{"compound": "Cl4 Fr1 H2 Rb1", "space_group": "I422", "method": "r2SCAN+rVV10", "electron band mass [m₀]": 0.42}
{"compound": "Ce1 Cl1 S1", "space_group": "P2_1/c", "method": "r2SCAN+rVV10", "formation energy per atom [eV per atom]": -2.56}
{"compound": "Sr-Ir-In-Sn compound SrIrInSn", "space_group": "R3m", "method": "r2SCAN", "computed band-gap energy [eV]": 0.00}
{"compound": "C16H18Se2", "space_group": "P-1", "method": "r2SCAN+rVV10", "average volume per atom [A^3/atom]": 9.7}